{"compound": "ordered GeSe₁.₅S₀.₅", "space_group": "C2", "method": "PET-OMat-S (machine-learned potential)", "polycrystalline shear modulus in the Voigt-Reuss-Hill approximation [GPa]": 10.51, "Young's modulus (Voigt–Reuss–Hill average) [GPa]": 25.79, "highest Γ-point phonon frequency of the simulation cell [cm^-1]": 346.4, "enthalpy of mixing ΔH_mix from the I-42d end members GeSe₂ and GeS₂ [meV/atom]": 2.879}
{"compound": "Al₂Mg₅", "space_group": "C2/m", "method": "PET-MAD-S 1.6 (machine-learned potential)", "polycrystalline shear modulus in the Voigt-Reuss-Hill approximation [GPa]": 24.78, "Young's modulus (Voigt–Reuss–Hill average) [GPa]": 63.18, "highest Γ-point phonon frequency of the simulation cell [cm^-1]": 323.8, "Poisson's ratio (Voigt–Reuss–Hill average)": 0.275, "speed of sound (longitudinal, polycrystalline) [km s⁻¹]": 6.359, "transverse wave speed cT in a polycrystalline solid [km s⁻¹]": 3.544}
{"compound": "Cd3HgTe4", "space_group": "P-43m", "method": "PET-OMAD-S (machine-learned potential)", "polycrystalline shear modulus in the Voigt-Reuss-Hill approximation [GPa]": 12.40, "Young's modulus (Voigt–Reuss–Hill average) [GPa]": 33.73, "enthalpy of mixing ΔH_mix from the F-43m end members HgTe and CdTe [meV/atom]": 2.424, "Poisson's ratio (Voigt–Reuss–Hill average)": 0.360, "speed of sound (longitudinal, polycrystalline) [km s⁻¹]": 2.990, "transverse wave speed cT in a polycrystalline solid [km s⁻¹]": 1.399}
{"compound": "TlGaTe₂ (thallium gallium telluride)", "space_group": "I4/mcm", "method": "GGA-PBEsol", "polycrystalline shear modulus in the Voigt-Reuss-Hill approximation [GPa]": 16.77, "Young's modulus (Voigt–Reuss–Hill average) [GPa]": 42.26, "elastic stiffness constant C11 [GPa]": 43.39, "elastic stiffness constant C12 [GPa]": 19.39, "elastic stiffness constant C13 [GPa]": 18.09, "elastic stiffness constant C33 [GPa]": 71.08}
{"compound": "AlAsGaN", "space_group": "P222₁", "method": "PET-OMAD-S (machine-learned potential)", "polycrystalline shear modulus in the Voigt-Reuss-Hill approximation [GPa]": 52.02, "Young's modulus (Voigt–Reuss–Hill average) [GPa]": 134.0, "Poisson's ratio (Voigt–Reuss–Hill average)": 0.288, "Vickers hardness predicted by an empirical model [GPa]": 7.855, "speed of sound (longitudinal, polycrystalline) [km s⁻¹]": 6.034, "transverse wave speed cT in a polycrystalline solid [km s⁻¹]": 3.294}
{"compound": "TiMoSi", "space_group": "Ima2", "method": "PET-MAD-S 1.6 (machine-learned potential)", "polycrystalline shear modulus in the Voigt-Reuss-Hill approximation [GPa]": 114.5, "Young's modulus (Voigt–Reuss–Hill average) [GPa]": 279.9, "Poisson's ratio (Voigt–Reuss–Hill average)": 0.223}
{"compound": "Cd2AsCl", "space_group": "R3m", "method": "PET-OMat-S (machine-learned potential)", "polycrystalline shear modulus in the Voigt-Reuss-Hill approximation [GPa]": 7.88, "Young's modulus (Voigt–Reuss–Hill average) [GPa]": 21.33, "elastic stiffness constant C11 [GPa]": 56.42, "elastic stiffness constant C12 [GPa]": 37.04, "elastic stiffness constant C13 [GPa]": 10.65, "elastic stiffness constant C33 [GPa]": 23.50}
{"compound": "BiIn₅Sb₄", "space_group": "Imm2", "method": "GGA-PBEsol", "remark": "doubtful", "polycrystalline shear modulus in the Voigt-Reuss-Hill approximation [GPa]": 17.00, "Young's modulus (Voigt–Reuss–Hill average) [GPa]": 44.84, "Poisson's ratio (Voigt–Reuss–Hill average)": 0.318}
{"compound": "ordered Sn₀.₂₅Ge₀.₂₅Si₀.₅O₂", "space_group": "C2", "method": "SevenNet-0+D3(BJ) (machine-learned potential)", "polycrystalline shear modulus in the Voigt-Reuss-Hill approximation [GPa]": 21.06, "Young's modulus (Voigt–Reuss–Hill average) [GPa]": 44.14, "highest Γ-point phonon frequency of the simulation cell [cm^-1]": 1035, "enthalpy of mixing ΔH_mix from the C2221 end members GeSiO₄ and SnSiO₄ [meV/atom]": 0.848}
{"compound": "Ni2GeSi", "space_group": "Pmn21", "method": "PET-OMat-S (machine-learned potential)", "polycrystalline shear modulus in the Voigt-Reuss-Hill approximation [GPa]": 57.02, "Young's modulus (Voigt–Reuss–Hill average) [GPa]": 151.7}
{"compound": "AuPdSn₈", "space_group": "C222", "method": "MACE-MPA-0 (machine-learned potential)", "polycrystalline shear modulus in the Voigt-Reuss-Hill approximation [GPa]": 9.89, "Young's modulus (Voigt–Reuss–Hill average) [GPa]": 27.91}
{"compound": "BaO₉Sn₃Sr₂", "space_group": "P-3m1", "method": "MACE-MPA-0 (machine-learned potential)", "polycrystalline shear modulus in the Voigt-Reuss-Hill approximation [GPa]": 80.02, "Young's modulus (Voigt–Reuss–Hill average) [GPa]": 200.8, "highest Γ-point phonon frequency of the simulation cell [cm^-1]": 735.1, "Poisson's ratio (Voigt–Reuss–Hill average)": 0.255, "speed of sound (longitudinal, polycrystalline) [km s⁻¹]": 6.183, "transverse wave speed cT in a polycrystalline solid [km s⁻¹]": 3.546}
{"compound": "ordered PdSi₀.₇₅Ge₀.₂₅", "space_group": "Pm", "method": "MACE-MPA-0 (machine-learned potential)", "polycrystalline shear modulus in the Voigt-Reuss-Hill approximation [GPa]": 55.12, "Young's modulus (Voigt–Reuss–Hill average) [GPa]": 145.4, "highest Γ-point phonon frequency of the simulation cell [cm^-1]": 313.1, "enthalpy of mixing ΔH_mix from the Pnma end members PdSi and PdGe [meV/atom]": 4.244, "Poisson's ratio (Voigt–Reuss–Hill average)": 0.319, "speed of sound (longitudinal, polycrystalline) [km s⁻¹]": 5.090}
{"compound": "HfMg₂O₆Sn", "space_group": "R3", "method": "GGA-PBEsol", "polycrystalline shear modulus in the Voigt-Reuss-Hill approximation [GPa]": 93.36, "Young's modulus (Voigt–Reuss–Hill average) [GPa]": 236.7, "elastic stiffness constant C11 [GPa]": 302.2, "elastic stiffness constant C12 [GPa]": 121.7, "elastic stiffness constant C13 [GPa]": 104.3, "elastic stiffness constant C33 [GPa]": 267.6}
{"compound": "CuGa₂N₄Si", "space_group": "P-6m2", "method": "PET-OMAD-S (machine-learned potential)", "polycrystalline shear modulus in the Voigt-Reuss-Hill approximation [GPa]": 67.91, "Young's modulus (Voigt–Reuss–Hill average) [GPa]": 183.8, "elastic stiffness constant C11 [GPa]": 352.4, "elastic stiffness constant C12 [GPa]": 243.4, "elastic stiffness constant C13 [GPa]": 111.9, "elastic stiffness constant C33 [GPa]": 288.2}
{"compound": "CdMgO₃Zn", "space_group": "P3m1", "method": "SevenNet-l3i5 (machine-learned potential)", "polycrystalline shear modulus in the Voigt-Reuss-Hill approximation [GPa]": 57.21, "Young's modulus (Voigt–Reuss–Hill average) [GPa]": 152.2, "elastic stiffness constant C11 [GPa]": 225.7, "elastic stiffness constant C12 [GPa]": 111.0, "elastic stiffness constant C13 [GPa]": 101.3, "elastic stiffness constant C33 [GPa]": 264.1}
{"compound": "FeMn₂Ni", "space_group": "P4/mmm", "method": "MACE-MPA-0 (machine-learned potential)", "polycrystalline shear modulus in the Voigt-Reuss-Hill approximation [GPa]": 65.60, "Young's modulus (Voigt–Reuss–Hill average) [GPa]": 169.7, "elastic stiffness constant C11 [GPa]": 161.6, "elastic stiffness constant C12 [GPa]": 130.8, "elastic stiffness constant C13 [GPa]": 113.8, "elastic stiffness constant C33 [GPa]": 191.2}
{"compound": "C₂MoSi", "space_group": "R3m", "method": "PET-OMat-S (machine-learned potential)", "polycrystalline shear modulus in the Voigt-Reuss-Hill approximation [GPa]": 66.31, "Young's modulus (Voigt–Reuss–Hill average) [GPa]": 179.3, "elastic stiffness constant C11 [GPa]": 291.6, "elastic stiffness constant C12 [GPa]": 133.3, "elastic stiffness constant C13 [GPa]": 147.6, "elastic stiffness constant C33 [GPa]": 399.2}
{"compound": "3R-MoSe2", "space_group": "R3m", "method": "PET-MAD-S 1.6+D3(BJ) (machine-learned potential)", "polycrystalline shear modulus in the Voigt-Reuss-Hill approximation [GPa]": 33.81, "Young's modulus (Voigt–Reuss–Hill average) [GPa]": 79.86, "elastic stiffness constant C11 [GPa]": 165.4, "elastic stiffness constant C12 [GPa]": 26.27, "elastic stiffness constant C13 [GPa]": 9.74, "elastic stiffness constant C33 [GPa]": 39.98}
{"compound": "CdFeO2", "space_group": "R-3m", "method": "MACE-MPA-0 (machine-learned potential)", "remark": "doubtful: it relaxed to a cell whose proportions differ from the given one's by over 8%", "polycrystalline shear modulus in the Voigt-Reuss-Hill approximation [GPa]": 26.86, "Young's modulus (Voigt–Reuss–Hill average) [GPa]": 75.90, "elastic stiffness constant C11 [GPa]": 195.9, "elastic stiffness constant C12 [GPa]": 140.3, "elastic stiffness constant C13 [GPa]": 107.3, "elastic stiffness constant C33 [GPa]": 204.6}
{"compound": "Al₂As₆B₃In", "space_group": "Cm", "method": "PET-OMat-S (machine-learned potential)", "polycrystalline shear modulus in the Voigt-Reuss-Hill approximation [GPa]": 48.09, "Young's modulus (Voigt–Reuss–Hill average) [GPa]": 119.7, "highest Γ-point phonon frequency of the simulation cell [cm^-1]": 612.4, "Poisson's ratio (Voigt–Reuss–Hill average)": 0.244, "Vickers hardness predicted by an empirical model [GPa]": 7.262, "speed of sound (longitudinal, polycrystalline) [km s⁻¹]": 5.551}
{"compound": "In2BrI", "space_group": "C2/m", "method": "PET-OMat-S (machine-learned potential)", "polycrystalline shear modulus in the Voigt-Reuss-Hill approximation [GPa]": 5.86, "Young's modulus (Voigt–Reuss–Hill average) [GPa]": 14.92, "highest Γ-point phonon frequency of the simulation cell [cm^-1]": 91.91, "Poisson's ratio (Voigt–Reuss–Hill average)": 0.272, "speed of sound (longitudinal, polycrystalline) [km s⁻¹]": 1.953, "transverse wave speed cT in a polycrystalline solid [km s⁻¹]": 1.092}
{"compound": "ordered Ba₀.₅Sr₀.₅Zr₀.₅Ti₀.₅O₃", "space_group": "Pmmm", "method": "rigid-ion Morse (force field)", "polycrystalline shear modulus in the Voigt-Reuss-Hill approximation [GPa]": 95.28, "Young's modulus (Voigt–Reuss–Hill average) [GPa]": 241.3, "highest Γ-point phonon frequency of the simulation cell [cm^-1]": 900.8}
{"compound": "Ge₄Si₂Ta₃", "space_group": "C222", "method": "PET-OMAD-S (machine-learned potential)", "polycrystalline shear modulus in the Voigt-Reuss-Hill approximation [GPa]": 114.2, "Young's modulus (Voigt–Reuss–Hill average) [GPa]": 278.8}